DFT results

[PBEsol on HSE06 geometries] InGaZnO4 (IGZO) in P2/m, #10, N-for-O substitution neighboring a N-for-O substitution, Ga and Zn ordered in rows, charge +3, spin 1/2, on the O site with 2 Ga and 2 Zn at a mean 1.99 Å and the O site with 1 Ga and 3 In at a mean 2.15 Å, about Cs symmetry, nucleus: Ga with 3 O at 1.80 to 1.83 Å and 1 N at 1.98 Å, 2.47 Å from the atom with the most spin: local spin population from Voronoi analysis = 0.052 electrons
[PBEsol ΔSCF on r2SCAN+rVV10 geometries] TiSi2(001) (Strukturbericht C54, clean surface), O atom (bonded to H and C, and to Ti of the surface) of intact adsorbed hexafluoroacetylacetone (enol), areal coverage of 0.64 per square nanometer (remark: not checked against measurements; the thin slab distorts; the surface is metastable, as it has a lower form): core-level O 1s binding-energy shift (relative to O bonded to H and C in gaseous Hhfac, after adding the adsorbate-free surface's work function) = -2.37 eV
[ωB97M-V//ωB97X-D3(BJ)] gaseous IrF(NH2)⁻, anion of: amidofluoroiridium: lowest-energy spin multiplicity = 3
[r2SCAN on r2SCAN+rVV10 geometries] hydroxylated anatase TiO2(001) surface (4.7 terminal OH/nm²), Mo atom (in ClMoO2; bonded to 2 O and Cl, and to 2 O of the surface) of the adsorbed product of the step O-H* + MoO2Cl2 → O-MoO2Cl* + HCl, areal coverage of 0.78 per square nanometer (remark: the real surface's full reconstruction is left out; the product may have lower forms; less sure, as electrons probably drifted into a level that the hole pulls down): final-state partial charge on Mo from Bader analysis, including the charge of the core hole = 2.32 e, Bader electron gain ΔN of the adsorbate in response to core ionization (overestimates the transferred charge) = 0.57
[RPBE on r2SCAN geometries] Ta2N (ditantalum nitride) in P-31m, #162, Au_{i} migration (remark: not checked against measurements): in-plane migration barrier, (001) plane = 1.43 eV, migration barrier in all three dimensions = 2.36 eV, transition-state solution energy of Au, highest saddle, vs. elemental bulk Au = 8.54 eV
[HSE06 on r2SCAN geometries] amorphous oxide of In and Ga in the atomic ratio 2:1, O atom (bonded to 2 In and 1 Ga at 1.81 to 2.19 Å), defect-free, melt-quenched sample 2 (remark: such values missed their lab check; a learned potential made the glass): ¹⁷O C_Q = 6.39 MHz
[rev-vdW-DF2] CH2NH adsorbed on Mo(321) (remark: this method missed its lab check on binding energies): harmonic Gibbs free energy of adsorption at 10 Pa and 200 °C = -1.39 eV, harmonic Gibbs free energy of adsorption at 10 Pa and 300 °C = -1.12 eV, harmonic Gibbs free energy of adsorption at 10 Pa and 400 °C = -0.86 eV
[r2SCAN+rVV10] free-standing (-111) slab of monoclinic (P21/c) ZrO2 with 5 cation layers, ε_xx = ε_yy = -3%, clean slab (remark: not checked against measurements): mean cation–O bond length for 2-coordinate O at the surface = 1.97 angstrom, average Bader charge of surface O_2c = -1.21 e, mean cation–O bond length for 3-coordinate O at the surface = 2.12 angstrom, average Bader charge of surface O_3c = -1.33 e, mean cation–O bond length for 4-coordinate O at the surface = 2.17 angstrom, average Bader charge of surface O_4c = -1.36 e
[hybrid DFT (HSE06)] O vacancy near the interface of orthorhombic Hf0.5Zr0.5O2(100) on amorphous SiO2, 5.9 Å from interface 1 on the o-Hf0.5Zr0.5O2 side, site with 1 Hf and 2 Zr neighbours (remark: one site in one model; this method missed its lab check): vertical level above valence band of orthorhombic Hf0.5Zr0.5O2 (charge -1 to -2) = 5.87 eV, E_relax after vertical transition (-1 → -2) = 0.73 eV, vertical level above valence band of orthorhombic Hf0.5Zr0.5O2 (charge -2 to -1) = 4.31 eV, E_relax after vertical transition (-2 → -1) = 0.83 eV, mass-weighted displacement ΔQ between charge states -1 and -2 = 2.7 amu^½ Å
[RPBE] Ti-terminated rock-salt TiN(111) / MnP-type NiSi(010) junction, from bottom to top, interface supercell of 15:4 surface cells, strain no more than 3%, close-packed rows 6° off those of the crystal before (remark: the same calculation in r2SCAN missed its lab check; an idealized interface): work of adhesion (W_adh) between the lower TiN slab and the upper NiSi slab = 3.58 J m-2
[HSE06 + Boltzmann transport with a constant mean free path] ZrNiP2 in P4/nmm, #129, cell and coordinates from the r²SCAN meta-GGA (remark: the same calculation in r2SCAN missed its lab check; so anisotropic that a polycrystal's value can lie far from the mean): apparent carrier concentration from the magnitude of the mean Hall coefficient at 295 K = 3.32 ×10²² cm⁻³, μ_H/λ at 295 K (mean free path λ in nm) = 1.01 cm²/(V s)
[r2SCAN+rVV10//rev-vdW-DF2] reaction SiBr2Cl* → SiBr2* + Cl* on Si-terminated ZrSi2(021) (axes c < a < b) (remark: the same calculation in rev-vdW-DF2 missed its lab check; the saddle has no imaginary mode on a rigid slab; the surface itself rearranges): forward barrier E_a,fwd, referenced to the adsorbed reactant = 0.59 eV
[DFT (r2SCAN)] a C dangling bond (backed by three C, a C on a Si site of the top layer) near the interface of SiO2 on the polar faces of 4H-SiC (model 4), 0.9 Å into the 4H-SiC from interface 1, the Si face, (0001), of 4H-SiC against SiO2, total charge 0, reaction: among the atoms of C• + NH3, a step that breaks Si-N and forms C-N (remark: one path at one site in one model; a more direct path may be much lower; not checked against measurements): E_a (forward) = 0.66 eV
[r2SCAN ΔSCF on r2SCAN+rVV10 geometries] pristine (0001) facet of α-phase Al2O3, C atom (bonded to 3 H and C; one of 4 alike) of intact adsorbed Si(OEt)4, areal coverage of 0.73 per square nanometer (remark: not checked against measurements): core-level C 1s binding-energy shift (relative to C bonded to 3 H and C in gaseous Si(OEt)4) = 0.67 eV, initial-state part of the C 1s shift (relative to C bonded to 3 H and C in gaseous Si(OEt)4) = 1.15 eV, final-state (screening) part of the C 1s shift (relative to C bonded to 3 H and C in gaseous Si(OEt)4) = -0.48 eV
[DFT (r2SCAN)] one H atom captured in an O vacancy in a-InGaZnO_x (In:Ga:Zn = 3:1:2), defect charge 0, H bridging In and Zn at 1.79 and 2.12 Å respectively, H to nearest O 2.37 Å (remark: a learned potential made the glass): q_Bader(H) = -0.40 e
[RPBE] Pt2Al3 in P-3m1, off-center C on Pt's site (remark: not checked against measurements): E_f − E_f,min for C sites, Pt-rich limit bounded by zero native defect formation energy = 0.83 eV, E_f − E_f,min for C sites, Al-rich limit bounded by zero native defect formation energy = 0.00 eV, defect formation energy relative to the lowest-energy C site, with chemical potentials halfway between their extremes = 0.00 eV